Calculated properties

[r2SCAN] VPd5Au6 [Cmmm]: magnitude of m_s(V) with SOC = 2.17 μ_B
[r²SCAN+rVV10] CuMoTeO6 [P21212]: magnitude of m_s(Cu) with SOC = 0.70 μ_B, total spin magnetization with SOC = 1.00 μB per formula unit